DFT results

monoclinic AcAg2F6 [No. 12] / DFT (r2SCAN) / formation enthalpy -2.7 eV/atom
monoclinic Na2V(CO3)(PO4) [No. 4] / r2SCAN+U / formation enthalpy -2.3 eV/atom
La4GeSi [Pmmn] / DFT (r2SCAN) / formation enthalpy -0.6 eV/atom
monoclinic C17H18O4 [No. 9] / r2SCAN+rVV10 / formation enthalpy -0.2 eV/atom